Relaxed structures from a DFT study of these cases:
- a Si dangling bond (backed by three Si) with P in place of the Si near the interface of Si2N2O on Si(001)
- a Si dangling bond (backed by three Si) near the interface of Si2N2O on Si(001)

They can include metastable forms and reference structures, such as a clean host or a free molecule. Learned potentials proposed many of the starting structures, and made any amorphous part.

A periodic cell (H7N50O25PSi160, charge -2), relaxed in r2SCAN:
243
Lattice="11.5491 0 0 0 11.5491 0 -0.0578 0.2343 28.0609" pbc="T T T"
O 7.342 7.471 0.113
N 11.328 0.235 0.158
N 3.498 3.327 0.345
Si 9.496 3.944 0.722
Si 6.545 11.48 0.683
P 10.438 7.783 0.844
Si 1.381 0.326 0.892
Si 5.097 3.687 0.929
Si 5.876 7.621 0.877
Si 1.272 7.756 0.921
Si 9.704 0.066 0.984
Si 2.078 4.018 1.14
Si 1.872 9.798 2.026
Si 5.816 1.8 2.102
Si 9.689 5.933 2.062
Si 5.954 9.638 2.089
Si 9.534 2.059 2.237
Si 5.6 5.696 2.184
Si 9.795 9.579 2.196
Si 1.676 2.08 2.404
Si 1.908 5.978 2.358
Si 7.674 5.832 3.41
Si 3.891 9.739 3.353
Si 3.809 1.92 3.478
Si 7.81 9.593 3.525
Si 7.633 1.986 3.575
Si 11.485 5.776 3.608
Si 0.086 9.729 3.609
Si 11.362 2.029 3.728
Si 3.827 5.929 3.677
Si 3.829 3.881 4.867
Si 7.687 3.946 4.872
Si 7.684 7.703 4.907
Si -0.01 7.759 4.93
Si 3.87 7.894 4.911
Si 3.826 11.582 4.866
Si 7.71 11.564 4.881
Si 11.507 0.065 4.999
Si 11.478 3.934 5.041
Si 5.764 0.051 6.231
Si 5.753 3.942 6.23
Si 1.926 0.065 6.283
Si 1.927 3.895 6.272
Si 9.544 3.931 6.33
Si 1.931 7.782 6.274
Si 5.772 7.802 6.293
Si 9.604 7.75 6.294
Si 9.576 11.591 6.323
Si 1.921 1.99 7.643
Si 5.764 2.004 7.582
Si 1.934 5.828 7.61
Si 5.74 5.842 7.623
Si 1.905 9.699 7.647
Si 5.762 9.722 7.649
Si 9.583 1.99 7.656
Si 9.588 5.839 7.678
Si 9.576 9.673 7.67
Si -0.018 2 8.994
Si 3.855 2.024 8.979
Si 7.655 2.002 9.002
Si 0.006 5.807 8.983
Si 3.825 5.816 9.007
Si 7.65 5.829 9.018
Si -0.019 9.693 9.011
Si 3.835 9.717 9.012
Si 7.66 9.717 9.041
Si 0.003 7.73 10.325
Si 3.828 7.755 10.327
Si -0.013 0.093 10.364
Si 3.84 0.126 10.357
Si 7.661 0.113 10.399
Si -0.005 3.903 10.397
Si 3.818 3.901 10.411
Si 7.662 3.9 10.407
Si 7.646 7.762 10.353
Si 9.612 7.732 11.637
Si 9.614 0.108 11.72
Si 1.919 0.171 11.716
Si 5.722 7.723 11.702
Si 1.919 7.763 11.69
Si 5.732 0.13 11.761
Si 1.897 3.902 11.805
Si 5.735 3.879 11.782
Si 9.611 3.892 11.755
Si 1.909 9.749 12.95
Si 9.622 9.66 12.947
Si 5.696 9.678 12.979
Si 5.748 5.813 13.109
Si 1.925 5.872 13.108
Si 9.577 5.858 13.056
Si 5.722 2.01 13.246
Si 9.658 1.985 13.173
Si 1.891 2.002 13.257
Si 7.664 9.549 14.21
Si 3.776 9.702 14.341
Si 0.001 9.827 14.279
Si 11.499 5.989 14.389
Si 7.733 1.945 14.529
Si 3.853 5.804 14.511
Si 7.678 5.78 14.471
Si 3.793 1.993 14.71
Si 11.517 2.042 14.695
Si 7.657 11.378 15.596
Si 3.782 7.808 15.721
Si 7.596 7.752 15.735
Si -0.021 7.996 15.664
Si 0.008 4.185 15.85
Si 7.824 3.893 15.905
Si 3.799 11.452 15.909
Si 11.44 11.495 15.941
Si 3.808 4.009 16.086
Si 9.559 8.226 16.905
Si 5.845 10.696 16.895
Si 1.857 7.871 17.077
Si 5.65 8.186 17.065
Si 5.897 3.675 17.22
Si 9.366 11.123 17.161
Si 9.742 4.428 17.316
Si 1.805 4.652 17.319
Si 1.829 11.111 17.251
O 9.288 1.013 18.005
N 1.69 6.311 18.037
N 1.91 9.451 17.986
N 9.099 9.596 18.06
N 6.085 2.199 18.27
H 10.073 3.368 18.295
O 5.32 7.275 18.444
O 1.504 3.52 18.5
Si 9.77 6.587 18.462
N 1.933 0.664 18.608
N 6.307 4.699 18.631
Si 6.155 0.499 18.722
N 8.261 7.157 19.101
Si 1.732 2.212 19.414
Si 5.504 5.984 19.428
Si 8.849 1.464 19.484
Si 6.641 3.27 19.507
Si 8.3 8.854 19.478
N 4.858 11.219 19.614
Si 3.316 0.348 19.713
Si 1.116 6.561 19.683
N 11.021 7.051 19.652
Si 1.658 9.46 19.685
N 7.499 0.482 19.878
H 7.924 6.678 19.93
O 6.817 9.389 19.948
N 3.374 2.056 19.97
N 8.24 3.021 19.974
N 4.109 5.145 20.007
O 0.08 9.664 20.034
N 2.107 7.917 20.349
O 10.122 1.174 20.447
N 2.521 10.632 20.612
Si 4.118 3.419 20.665
Si 10.846 8.409 20.722
N 1.339 5.32 20.791
O 6.264 6.479 20.845
Si 5.511 10.018 20.754
N 0.808 2.492 20.934
O 5.711 3.128 20.851
N 9.228 8.795 20.947
Si 2.998 5.478 21.253
N 4.725 8.599 21.444
Si 7.495 0.342 21.593
Si 10.846 2.073 21.59
Si 8.431 3.27 21.686
O 10.043 3.501 21.787
Si 1.341 3.902 21.783
Si 3.073 8.136 21.817
N 3.057 3.881 21.881
N 6.028 11.142 21.995
H 7.695 4.445 22.132
Si 5.905 7.46 22.119
O -0.023 8.206 22.189
Si 2.419 10.782 22.285
N 8.717 10.985 22.337
N 8.036 1.776 22.494
N 3.054 6.588 22.529
Si 8.683 9.301 22.485
O 3.611 11.734 22.723
N 7.17 8.48 22.757
O 1.073 11.433 22.841
N 2.589 9.265 23.001
Si 5.131 0.332 23.222
N 10.751 1.429 23.212
Si 9.136 0.721 23.413
N 5.161 2.044 23.383
H 6.042 2.54 23.43
N 0.798 4.254 23.427
N 5.377 6.408 23.489
Si 11.09 8.076 23.746
H 6.814 8.779 23.666
Si 0.812 1.097 23.889
O 7.944 6.07 23.878
N 10.527 6.498 23.926
N 9.727 9.127 23.919
N 2.197 2.136 23.957
Si 3.768 5.988 24.011
Si 3.867 2.615 24.306
N 3.487 4.326 24.449
Si 11.306 5.095 24.408
Si 6.526 5.98 24.631
Si 1.879 3.691 24.679
Si 2.177 9.364 24.657
Si 9.211 5.953 24.833
N 0.864 8.217 24.847
N 5.401 11.36 24.816
H 1.754 10.699 24.946
N 8.517 11.567 24.904
N 9.862 4.356 25.008
H 5.246 10.409 25.121
O 6.535 4.473 25.226
Si 9.21 10.039 25.289
O 0.565 0.728 25.448
N 3.191 6.8 25.425
N 0.68 5.511 25.846
O 6.461 7.121 25.793
O 3.416 9.309 25.773
Si 1.488 6.981 25.88
N 4.122 2.074 25.966
Si 5.415 0.976 26.076
N 6.86 1.958 26.136
O 8.09 9.2 26.13
O 8.951 6.708 26.25
N 9.788 1.746 26.309
N 1.623 3.228 26.336
O 10.427 10.499 26.269
Si 8.254 0.983 26.37
Si 9.752 3.44 26.443
Si 10.977 0.49 26.542
Si 6.869 3.625 26.601
Si 7.727 7.712 26.633
Si 3.508 7.951 26.684
Si 2.936 2.425 27.147
Si 0.796 4.414 27.26
N 8.364 3.898 27.356
N 1.933 7.666 27.406
O 5.453 11.656 27.458
O 5.768 4.225 27.575
N 10.78 3.994 27.682
O 4.691 8.009 27.741
O 2.404 0.999 27.777
N 8.145 0.281 27.992

A periodic cell (H7N50O25PSi160, charge -1, net moment 1 μB), relaxed in r2SCAN:
243
Lattice="11.5491 0 0 0 11.5491 0 -0.0578 0.2343 28.0609" pbc="T T T"
O 7.343 7.474 0.116
N 11.328 0.234 0.161
N 3.499 3.33 0.354
Si 9.496 3.943 0.717
Si 6.541 11.48 0.675
P 10.434 7.786 0.848
Si 1.381 0.33 0.89
Si 5.099 3.693 0.926
Si 5.875 7.624 0.871
Si 1.274 7.759 0.919
Si 9.704 0.066 0.98
Si 2.074 4.019 1.139
Si 1.873 9.8 2.027
Si 5.817 1.804 2.101
Si 9.685 5.935 2.064
Si 5.957 9.637 2.09
Si 9.532 2.059 2.238
Si 5.595 5.702 2.185
Si 9.801 9.581 2.197
Si 1.673 2.082 2.406
Si 1.906 5.978 2.358
Si 7.671 5.832 3.416
Si 3.89 9.742 3.358
Si 3.808 1.917 3.477
Si 7.812 9.59 3.526
Si 7.632 1.986 3.578
Si 11.483 5.775 3.609
Si 0.088 9.731 3.611
Si 11.36 2.033 3.732
Si 3.823 5.93 3.677
Si 3.83 3.881 4.862
Si 7.687 3.944 4.873
Si 7.686 7.702 4.907
Si -0.01 7.76 4.926
Si 3.867 7.894 4.91
Si 3.825 11.584 4.867
Si 7.714 11.564 4.88
Si 11.507 0.067 5
Si 11.478 3.936 5.045
Si 5.753 3.942 6.229
Si 5.765 11.598 6.229
Si 1.926 0.065 6.283
Si 1.93 3.892 6.269
Si 9.544 3.932 6.331
Si 9.605 7.749 6.295
Si 1.93 7.782 6.274
Si 5.771 7.801 6.292
Si 9.577 11.591 6.325
Si 1.923 1.99 7.643
Si 5.767 2.004 7.581
Si 1.938 5.825 7.609
Si 5.74 5.84 7.625
Si 1.903 9.698 7.649
Si 9.582 1.99 7.658
Si 9.588 5.838 7.682
Si 5.763 9.722 7.651
Si 9.577 9.674 7.675
Si -0.018 1.999 8.991
Si 3.856 2.021 8.978
Si 7.655 2.003 9.003
Si 0.01 5.803 8.981
Si 3.826 5.816 9.007
Si 7.65 5.831 9.02
Si -0.018 9.692 9.014
Si 3.835 9.716 9.013
Si 7.659 9.719 9.045
Si 0.005 7.726 10.321
Si 3.829 7.754 10.326
Si -0.014 0.093 10.362
Si 3.841 0.127 10.358
Si 7.661 0.116 10.401
Si -0.004 3.899 10.395
Si 3.82 3.9 10.409
Si 7.662 3.9 10.407
Si 7.645 7.763 10.353
Si 9.613 7.731 11.635
Si 9.614 0.108 11.722
Si 1.918 0.168 11.716
Si 5.722 7.724 11.704
Si 1.92 7.761 11.689
Si 5.731 0.129 11.766
Si 1.898 3.9 11.806
Si 5.736 3.88 11.785
Si 9.612 3.892 11.757
Si 1.909 9.746 12.95
Si 9.624 9.658 12.946
Si 5.697 9.677 12.982
Si 5.749 5.814 13.111
Si 1.925 5.872 13.109
Si 9.577 5.859 13.055
Si 5.723 2.01 13.25
Si 9.658 1.984 13.175
Si 1.892 2 13.258
Si 7.667 9.546 14.207
Si 3.775 9.7 14.339
Si 0.002 9.828 14.278
Si 11.497 5.992 14.387
Si 7.735 1.943 14.529
Si 3.853 5.803 14.509
Si 7.679 5.779 14.47
Si -0.031 2.042 14.692
Si 3.792 1.991 14.708
Si 7.659 11.373 15.595
Si 3.78 7.806 15.721
Si 7.598 7.751 15.734
Si -0.02 7.998 15.665
Si 0.005 4.19 15.848
Si 7.823 3.892 15.906
Si 3.799 11.448 15.909
Si 11.44 11.495 15.941
Si 3.808 4.008 16.087
Si 9.559 8.224 16.907
Si 5.846 10.696 16.896
Si 1.856 7.871 17.08
Si 5.651 8.182 17.065
Si 5.897 3.677 17.225
Si 9.367 11.123 17.165
Si 9.741 4.424 17.319
Si 1.802 4.65 17.323
Si 1.829 11.11 17.254
O 9.288 1.012 18.003
N 1.69 6.309 18.034
N 1.909 9.45 17.984
N 9.101 9.594 18.056
N 6.086 2.2 18.267
H 10.079 3.358 18.289
O 5.321 7.275 18.441
O 1.497 3.515 18.495
Si 9.77 6.586 18.464
N 1.933 0.664 18.605
N 6.307 4.7 18.63
Si 6.156 0.5 18.724
N 8.261 7.156 19.098
Si 1.73 2.211 19.416
Si 5.503 5.984 19.43
Si 8.851 1.464 19.484
Si 6.642 3.27 19.507
Si 8.3 8.853 19.479
N 11.022 7.05 19.649
N 4.858 11.219 19.609
Si 3.316 0.348 19.712
Si 1.117 6.56 19.685
Si 1.658 9.459 19.686
N 7.5 0.483 19.876
H 7.922 6.677 19.927
O 6.816 9.389 19.941
N 3.374 2.057 19.966
N 8.242 3.022 19.971
N 4.108 5.144 20.006
O 0.079 9.662 20.029
N 2.107 7.916 20.347
O 10.124 1.173 20.445
N 2.52 10.633 20.61
Si 4.119 3.418 20.665
Si 10.846 8.408 20.721
O 5.711 3.126 20.848
N 1.34 5.318 20.789
O 6.265 6.48 20.844
Si 5.511 10.018 20.752
N 0.809 2.491 20.934
N 9.227 8.794 20.946
Si 2.999 5.478 21.254
N 4.725 8.599 21.442
Si 7.495 0.343 21.592
Si 10.847 2.072 21.59
Si 8.433 3.271 21.686
O 10.046 3.501 21.786
Si 1.342 3.902 21.784
Si 3.073 8.136 21.817
N 3.058 3.88 21.881
N 6.028 11.143 21.992
H 7.696 4.446 22.13
Si 5.905 7.461 22.119
O -0.023 8.204 22.188
Si 2.419 10.783 22.284
N 8.716 10.985 22.337
N 8.037 1.777 22.492
N 3.053 6.588 22.529
Si 8.683 9.301 22.485
O 3.611 11.736 22.72
N 7.168 8.483 22.754
O 1.072 11.434 22.841
N 2.589 9.265 22.999
Si 5.13 0.332 23.22
N 10.751 1.429 23.213
Si 9.137 0.721 23.412
N 5.165 2.043 23.386
H 6.045 2.54 23.427
N 0.798 4.253 23.428
N 5.376 6.409 23.49
Si 11.09 8.075 23.745
H 6.805 8.796 23.656
Si 0.813 1.096 23.889
O 7.943 6.074 23.881
N 10.526 6.497 23.926
N 9.727 9.127 23.918
N 2.199 2.135 23.959
Si 3.768 5.989 24.012
Si 3.869 2.616 24.305
Si 11.305 5.094 24.407
N 3.488 4.327 24.45
Si 6.525 5.98 24.632
Si 1.881 3.689 24.677
Si 2.175 9.365 24.654
Si 9.211 5.955 24.834
N 0.864 8.218 24.846
N 5.401 11.359 24.815
H 1.752 10.7 24.946
N 8.518 11.567 24.905
N 9.861 4.356 25.01
H 5.242 10.408 25.12
O 6.537 4.472 25.226
Si 9.21 10.038 25.289
N 3.189 6.799 25.427
O 0.565 0.731 25.45
N 0.675 5.514 25.85
O 6.458 7.117 25.799
O 3.414 9.31 25.773
Si 1.485 6.983 25.878
N 4.124 2.077 25.969
Si 5.414 0.975 26.073
N 6.859 1.957 26.142
O 8.09 9.2 26.132
N 9.787 1.746 26.317
N 1.627 3.232 26.338
O 8.951 6.707 26.254
O 10.425 10.498 26.274
Si 8.253 0.982 26.369
Si 9.753 3.44 26.443
Si 10.977 0.489 26.541
Si 6.869 3.626 26.6
Si 7.727 7.712 26.632
Si 3.505 7.953 26.682
Si 2.938 2.429 27.147
Si 0.795 4.416 27.256
N 8.364 3.897 27.36
N 1.93 7.668 27.407
O 5.448 11.654 27.457
O 5.772 4.232 27.577
N 10.782 3.993 27.686
O 4.684 8.012 27.746
O 2.408 1.004 27.783
N 8.142 0.28 27.996

A periodic cell (H7N50O25PSi160), relaxed in r2SCAN:
243
Lattice="11.5491 0 0 0 11.5491 0 -0.0578 0.2343 28.0609" pbc="T T T"
O 7.343 7.475 0.121
N 11.327 0.234 0.165
N 3.499 3.332 0.365
Si 9.495 3.943 0.714
Si 6.537 11.479 0.67
Si 1.379 0.333 0.89
Si 5.099 3.697 0.926
Si 5.873 7.624 0.868
Si 1.273 7.762 0.919
P 10.426 7.789 0.854
Si 9.703 0.067 0.978
Si 2.068 4.02 1.139
Si 1.873 9.802 2.031
Si 5.817 1.805 2.103
Si 9.679 5.937 2.069
Si 5.959 9.636 2.092
Si 9.53 2.058 2.242
Si 5.589 5.707 2.189
Si 9.805 9.584 2.199
Si 1.669 2.083 2.409
Si 1.901 5.977 2.36
Si 7.666 5.829 3.426
Si 3.888 9.742 3.365
Si 3.807 1.912 3.478
Si 7.812 9.585 3.53
Si 7.632 1.985 3.582
Si 11.479 5.772 3.614
Si 0.089 9.731 3.615
Si 11.357 2.036 3.739
Si 3.818 5.93 3.679
Si 3.83 3.879 4.859
Si 7.687 3.941 4.877
Si 7.686 7.7 4.91
Si 11.537 7.759 4.925
Si 3.863 7.891 4.912
Si 3.824 11.584 4.87
Si 7.717 11.562 4.88
Si 11.506 0.067 5.003
Si 11.477 3.935 5.051
Si 5.751 3.94 6.229
Si 5.766 11.594 6.228
Si 1.925 0.062 6.285
Si 1.931 3.887 6.269
Si 9.543 3.93 6.335
Si 9.605 7.745 6.299
Si 1.927 7.78 6.276
Si 5.769 7.798 6.293
Si 9.578 11.588 6.329
Si 1.925 1.988 7.645
Si 5.77 2.002 7.583
Si 1.942 5.819 7.611
Si 5.738 5.837 7.63
Si 9.58 1.988 7.661
Si 9.588 5.835 7.689
Si 1.9 9.695 7.655
Si 5.764 9.721 7.655
Si 9.577 9.672 7.684
Si -0.018 1.995 8.991
Si 3.856 2.016 8.979
Si 7.655 2.001 9.006
Si 0.012 5.796 8.981
Si 3.827 5.813 9.01
Si 7.65 5.83 9.025
Si -0.019 9.688 9.019
Si 3.833 9.713 9.016
Si 7.657 9.718 9.051
Si 0.006 7.719 10.321
Si 3.828 7.751 10.328
Si -0.016 0.091 10.362
Si 3.842 0.125 10.361
Si 7.66 0.116 10.405
Si -0.003 3.894 10.395
Si 3.823 3.897 10.409
Si 7.662 3.897 10.409
Si 7.644 7.761 10.356
Si 9.614 7.727 11.635
Si 9.615 0.105 11.726
Si 1.916 0.163 11.72
Si 5.721 7.723 11.708
Si 1.92 7.757 11.692
Si 5.729 0.126 11.773
Si 1.898 3.894 11.81
Si 5.736 3.878 11.79
Si 9.613 3.89 11.76
Si 9.625 9.654 12.947
Si 1.908 9.741 12.953
Si 5.697 9.674 12.987
Si 5.748 5.812 13.116
Si 1.924 5.869 13.113
Si 9.575 5.857 13.057
Si 9.658 1.98 13.178
Si 1.892 1.995 13.261
Si 5.723 2.009 13.256
Si 7.669 9.542 14.207
Si 3.774 9.698 14.341
Si 0.001 9.826 14.279
Si 11.494 5.991 14.388
Si 7.735 1.94 14.53
Si 3.852 5.801 14.511
Si 7.679 5.776 14.471
Si -0.031 2.04 14.691
Si 3.791 1.987 14.71
Si 7.66 11.368 15.595
Si 7.599 7.749 15.736
Si 3.778 7.804 15.723
Si -0.02 7.998 15.668
Si 7.822 3.89 15.909
Si 0.002 4.191 15.851
Si 3.798 11.443 15.912
Si 11.439 11.494 15.942
Si 3.807 4.005 16.09
Si 9.558 8.222 16.912
Si 5.847 10.695 16.899
Si 1.855 7.87 17.085
Si 5.651 8.178 17.068
Si 5.897 3.678 17.232
Si 9.366 11.122 17.169
Si 9.739 4.421 17.326
Si 1.799 4.649 17.33
Si 1.828 11.108 17.26
O 9.288 1.013 18.002
N 1.688 6.308 18.034
N 1.907 9.449 17.983
N 9.102 9.592 18.055
N 6.086 2.2 18.266
H 10.082 3.353 18.29
O 5.318 7.274 18.44
O 1.49 3.511 18.493
Si 9.77 6.584 18.469
N 1.932 0.664 18.605
N 6.306 4.701 18.631
Si 6.156 0.502 18.728
N 8.259 7.156 19.096
Si 1.727 2.21 19.42
Si 5.501 5.985 19.434
Si 8.851 1.465 19.487
Si 6.643 3.27 19.51
Si 8.298 8.852 19.482
N 4.858 11.218 19.607
Si 3.316 0.348 19.714
Si 1.116 6.559 19.689
N 11.02 7.048 19.65
Si 1.655 9.459 19.688
N 7.5 0.483 19.876
H 7.915 6.676 19.923
O 6.814 9.389 19.936
N 3.373 2.058 19.964
N 8.243 3.023 19.971
N 4.106 5.144 20.007
O 0.075 9.66 20.026
N 2.105 7.916 20.348
O 10.125 1.173 20.445
N 2.518 10.633 20.61
Si 4.117 3.417 20.667
Si 10.844 8.407 20.723
O 5.71 3.125 20.849
N 1.34 5.316 20.79
O 6.265 6.48 20.845
Si 5.511 10.016 20.753
N 0.809 2.49 20.937
N 9.225 8.793 20.947
Si 2.999 5.477 21.257
N 4.724 8.597 21.441
Si 7.495 0.342 21.593
Si 10.846 2.071 21.592
Si 8.433 3.272 21.688
O 10.046 3.501 21.787
Si 1.341 3.901 21.787
Si 3.073 8.136 21.819
N 3.058 3.88 21.884
N 6.027 11.143 21.991
H 7.693 4.446 22.133
Si 5.904 7.461 22.121
O -0.025 8.205 22.189
Si 2.419 10.784 22.284
N 8.716 10.984 22.339
N 8.037 1.777 22.492
N 3.051 6.588 22.531
Si 8.681 9.3 22.487
O 3.61 0.193 22.712
N 7.165 8.484 22.755
O 1.072 11.434 22.843
N 2.591 9.268 23.001
Si 5.129 0.334 23.218
N 10.75 1.429 23.217
Si 9.136 0.721 23.412
N 5.166 2.046 23.389
H 6.045 2.543 23.426
N 0.798 4.253 23.432
N 5.374 6.411 23.493
Si 11.088 8.077 23.747
H 6.797 8.804 23.652
Si 0.812 1.096 23.891
O 7.942 6.077 23.887
N 10.525 6.498 23.93
N 9.724 9.127 23.922
N 2.2 2.134 23.964
Si 3.766 5.99 24.014
Si 3.87 2.619 24.305
Si 11.302 5.095 24.409
N 3.487 4.328 24.453
Si 6.523 5.982 24.635
Si 1.881 3.689 24.678
Si 2.175 9.369 24.655
Si 9.21 5.958 24.839
N 0.862 8.221 24.848
N 5.396 11.36 24.814
H 1.755 10.705 24.947
N 8.518 11.568 24.908
N 9.858 4.357 25.015
H 5.239 10.408 25.115
O 6.536 4.473 25.23
Si 9.208 10.037 25.291
N 3.185 6.799 25.432
O 0.564 0.733 25.455
O 6.455 7.116 25.807
O 3.411 9.312 25.778
N 0.67 5.517 25.855
Si 1.481 6.986 25.878
N 4.125 2.082 25.974
Si 5.411 0.975 26.072
N 6.857 1.957 26.15
O 8.087 9.202 26.138
N 9.785 1.745 26.328
N 1.628 3.235 26.343
O 8.952 6.709 26.26
O 10.421 10.498 26.281
Si 8.252 0.982 26.37
Si 9.752 3.44 26.446
Si 10.975 0.487 26.542
Si 6.867 3.626 26.601
Si 7.725 7.713 26.633
Si 3.502 7.954 26.683
Si 2.939 2.432 27.149
Si 0.792 4.42 27.254
N 8.362 3.897 27.365
N 1.924 7.67 27.411
O 5.443 11.651 27.457
O 5.775 4.238 27.583
N 10.782 3.993 27.691
O 2.41 1.008 27.791
O 4.676 8.013 27.754
N 8.139 0.279 28.002

A periodic cell (H7N50O25PSi160, charge +1, net moment 1 μB), relaxed in r2SCAN:
243
Lattice="11.5491 0 0 0 11.5491 0 -0.0578 0.2343 28.0609" pbc="T T T"
O 7.343 7.473 0.124
N 11.326 0.232 0.17
N 3.496 3.331 0.37
Si 9.494 3.94 0.712
Si 6.54 11.477 0.669
Si 1.378 0.332 0.891
Si 5.095 3.693 0.929
Si 5.874 7.622 0.866
Si 1.276 7.759 0.919
P 10.425 7.786 0.862
Si 9.704 0.065 0.978
Si 2.065 4.019 1.138
Si 1.873 9.799 2.038
Si 5.815 1.802 2.113
Si 9.678 5.932 2.075
Si 5.957 9.634 2.098
Si 9.53 2.058 2.247
Si 5.592 5.705 2.194
Si 9.807 9.58 2.205
Si 1.672 2.083 2.417
Si 1.902 5.975 2.364
Si 7.667 5.826 3.43
Si 3.888 9.741 3.367
Si 3.807 1.906 3.485
Si 7.811 9.584 3.531
Si 7.632 1.98 3.587
Si 11.48 5.773 3.617
Si 0.09 9.732 3.62
Si 11.358 2.032 3.743
Si 3.82 5.926 3.681
Si 3.83 3.877 4.867
Si 7.685 3.939 4.883
Si 7.687 7.697 4.913
Si 11.537 7.758 4.931
Si 3.862 7.888 4.916
Si 3.827 11.579 4.88
Si 7.718 11.557 4.886
Si 11.509 0.065 5.012
Si 11.478 3.936 5.057
Si 5.752 3.935 6.235
Si 5.768 11.591 6.234
Si 1.927 0.06 6.292
Si 1.932 3.884 6.276
Si 9.543 3.927 6.339
Si 9.604 7.745 6.301
Si 1.927 7.778 6.28
Si 5.77 7.796 6.293
Si 9.579 11.586 6.334
Si 5.769 1.998 7.591
Si 1.94 5.819 7.617
Si 5.738 5.835 7.633
Si 1.925 1.984 7.652
Si 9.58 1.986 7.667
Si 9.588 5.834 7.691
Si 1.902 9.692 7.66
Si 5.766 9.717 7.659
Si 9.579 9.67 7.688
Si -0.018 1.993 8.995
Si 3.858 2.013 8.985
Si 7.655 1.999 9.011
Si 0.011 5.793 8.983
Si 3.829 5.81 9.013
Si 7.65 5.825 9.027
Si -0.018 9.686 9.022
Si 3.836 9.711 9.018
Si 7.659 9.715 9.053
Si 0.006 7.718 10.321
Si 3.83 7.75 10.33
Si -0.016 0.088 10.364
Si 3.841 0.119 10.364
Si 7.66 0.111 10.407
Si -0.004 3.892 10.396
Si 3.822 3.894 10.411
Si 7.661 3.895 10.412
Si 7.647 7.759 10.357
Si 9.616 7.721 11.637
Si 9.616 0.102 11.729
Si 1.917 0.163 11.72
Si 5.725 7.717 11.711
Si 1.92 7.754 11.691
Si 5.73 0.123 11.776
Si 1.897 3.893 11.81
Si 5.736 3.876 11.794
Si 9.614 3.887 11.761
Si 1.907 9.739 12.948
Si 9.625 9.65 12.946
Si 5.698 9.671 12.988
Si 5.75 5.809 13.117
Si 1.924 5.866 13.11
Si 9.574 5.853 13.058
Si 9.656 1.979 13.178
Si 1.891 1.994 13.259
Si 5.721 2.005 13.256
Si 7.673 9.535 14.214
Si 3.771 9.695 14.341
Si 0.004 9.824 14.282
Si 11.496 5.988 14.389
Si 7.735 1.937 14.533
Si 3.85 5.8 14.512
Si 7.68 5.769 14.475
Si -0.03 2.04 14.693
Si 3.788 1.987 14.712
Si 7.654 11.365 15.594
Si 7.596 7.741 15.74
Si 3.776 7.801 15.721
Si -0.026 7.994 15.666
Si 7.82 3.885 15.912
Si -0.001 4.189 15.851
Si 3.797 11.441 15.908
Si 11.435 11.496 15.938
Si 3.806 4.004 16.089
Si 9.556 8.219 16.915
Si 5.843 10.692 16.903
Si 1.852 7.867 17.09
Si 5.646 8.174 17.072
Si 5.894 3.673 17.238
Si 9.363 11.118 17.177
Si 9.739 4.417 17.331
Si 1.797 4.649 17.335
Si 1.823 11.106 17.265
O 9.283 1.009 18.002
N 1.687 6.308 18.034
N 1.901 9.446 17.982
N 9.097 9.588 18.053
N 6.085 2.197 18.266
H 10.088 3.346 18.288
O 5.316 7.269 18.44
O 1.491 3.508 18.491
Si 9.769 6.58 18.476
N 1.93 0.662 18.604
N 6.305 4.698 18.632
Si 6.155 0.5 18.734
N 8.257 7.152 19.096
Si 1.726 2.208 19.423
Si 5.499 5.981 19.438
Si 8.851 1.462 19.49
Si 6.643 3.267 19.513
Si 8.294 8.847 19.488
N 4.856 11.213 19.606
Si 3.315 0.346 19.717
Si 1.116 6.558 19.696
N 11.02 7.045 19.651
Si 1.652 9.457 19.693
N 7.5 0.48 19.877
H 7.911 6.672 19.923
O 6.811 9.387 19.931
N 3.372 2.055 19.962
N 8.243 3.021 19.971
N 4.105 5.14 20.008
O 0.071 9.656 20.023
N 2.104 7.914 20.348
O 10.127 1.169 20.443
N 2.515 10.632 20.61
Si 4.116 3.413 20.67
Si 10.842 8.406 20.726
O 5.709 3.12 20.85
N 1.339 5.312 20.791
O 6.266 6.478 20.846
Si 5.509 10.012 20.756
N 0.808 2.486 20.937
N 9.222 8.789 20.95
Si 2.998 5.473 21.26
N 4.723 8.593 21.441
Si 7.494 0.34 21.596
Si 10.846 2.067 21.593
Si 8.435 3.271 21.689
O 10.048 3.498 21.786
Si 1.339 3.897 21.789
Si 3.072 8.133 21.822
N 3.056 3.875 21.886
N 6.026 11.14 21.991
H 7.696 4.446 22.132
Si 5.902 7.457 22.124
O -0.025 8.205 22.19
Si 2.418 10.782 22.286
N 8.715 10.981 22.341
N 8.038 1.774 22.492
N 3.049 6.585 22.534
Si 8.679 9.298 22.492
O 3.61 0.191 22.712
N 7.161 8.487 22.754
O 1.071 11.43 22.844
N 2.591 9.265 23.003
Si 5.128 0.33 23.22
N 10.75 1.426 23.218
Si 9.137 0.719 23.413
N 5.168 2.041 23.393
H 6.048 2.54 23.423
N 0.796 4.25 23.434
N 5.373 6.409 23.495
H 6.779 8.828 23.638
Si 11.088 8.075 23.748
Si 0.813 1.092 23.892
O 7.94 6.078 23.889
N 10.525 6.496 23.93
N 9.724 9.124 23.925
N 2.201 2.13 23.966
Si 3.765 5.987 24.016
Si 3.871 2.616 24.306
Si 11.301 5.092 24.409
N 3.487 4.325 24.455
Si 6.521 5.982 24.638
Si 1.882 3.684 24.677
Si 2.175 9.368 24.657
Si 9.209 5.957 24.84
N 5.395 11.355 24.817
N 0.862 8.221 24.85
H 1.757 10.705 24.949
N 8.52 11.565 24.911
N 9.857 4.355 25.017
H 5.225 10.405 25.12
O 6.536 4.473 25.236
Si 9.209 10.034 25.295
N 3.184 6.795 25.435
O 0.565 0.732 25.458
O 6.452 7.116 25.81
O 3.411 9.31 25.781
N 0.666 5.518 25.858
Si 1.479 6.984 25.879
N 4.126 2.08 25.976
Si 5.411 0.972 26.071
O 8.09 9.202 26.146
N 6.858 1.953 26.153
N 9.785 1.744 26.334
N 1.628 3.235 26.344
O 8.95 6.707 26.262
O 10.421 10.496 26.288
Si 8.252 0.98 26.368
Si 9.752 3.439 26.446
Si 10.975 0.486 26.542
Si 6.868 3.624 26.603
Si 7.724 7.711 26.634
Si 3.502 7.951 26.683
Si 2.939 2.431 27.148
Si 0.791 4.419 27.252
N 8.362 3.895 27.369
N 1.923 7.668 27.414
O 5.443 11.652 27.462
O 5.776 4.229 27.591
N 10.782 3.989 27.695
O 2.411 1.01 27.799
O 4.673 8.01 27.76
N 8.14 0.278 28.008
